DFT results

Q: What does DFT-r2SCAN give for In3GaAl2P6 (Pmm2)?
A: The energy of formation is -0.5 eV/atom.

Q: What does GFN1-xTB (tight binding) give for gallium(III) arsenide (P4₂/mnm, tetragonal) ((001) biaxial strain, ε = +3.6%)?
A: The lowest optical phonon at the zone centre (negative if imaginary) is 33.54 cm⁻¹.

Q: What does optB88-vdW give for TiNbGaC (P-3m1)?
A: The energy of formation is -0.7 eV/atom.

Task: estimate the DFT-HSE06 result for cristobalite-type AlPO4 (I-4) (+0.75% uniaxial strain along [100]) (remark: doubtful: two programs disagree under PBEsol).
Answer: longest distance from P to its first shell of neighbours 1.519 Å

Q: What does rVV10 give for NOClF₄ (I4cm, tetragonal)?
A: The volume is 14 Å³/atom.

Task: estimate the DFT-r2SCAN result for Ge₃C (R3m, rhombohedral) (uniaxially strained by -0.75% along [112̄0]) (remark: doubtful).
Answer: phonon-limited resistivity at 300 K 61 μΩ cm

Q: What does DFT-PBEsol give for rubidium lithium iridium bromide (Rb₂LiIrBr₆) (P3̄m1, trigonal)?
A: The volume is 30 Å³/atom.

Task: estimate the DFT-r2SCAN result for Ge₆SiC (P3m1, trigonal) ((0001) biaxial strain, ε = +1.5%) (remark: without LO-TO splitting).
Answer: top optical phonon 643 cm-1

Q: What does r²SCAN+D3(BJ) give for indium(II) telluride (R3m, rhombohedral)?
A: The lattice constant a is 4.318 Å, the lattice constant c is 26.74 Å, the density is 5.595 g/cm³, the mean distance to the nearest neighbour is 2.814 Å, the shortest distance from Te to its first shell of neighbours is 2.847 Å and the longest distance from Te to its first shell of neighbours is 2.848 Å.
In the lab, InTe (tetragonal, I4/mcm) shows a density of 6.29 g/cm³.

Task: estimate the PET-OMAD-S (machine-learned potential) result for the Ba-Ca-Cd-Ag compound BaCaCd₂Ag₂ (P3̄m1, trigonal) (remark: without LO-TO splitting).
Answer: top optical phonon 168 cm-1

Task: estimate the DFT-r2SCAN result for hafnium cobalt phosphide (Hf₂CoP) (Amm2, orthorhombic).
Answer: density of states within about 0.2 eV of the Fermi level 0.926 states/eV per atom, mean Fermi velocity 2.557 10⁵ m/s, Drude plasma energy (mean over directions) 3.435 eV and resistivity times mean free path, ρλ (mean over directions) 11.88 10⁻¹⁶ Ω m²

Task: estimate the PET-OMAD-S (machine-learned potential) result for lead cadmium tin selenide (PbCdSn₂Se₄) (P2/m, monoclinic) ((001) biaxial strain, ε = +0.8%) (remark: without LO-TO splitting).
Answer: top optical phonon 146 cm-1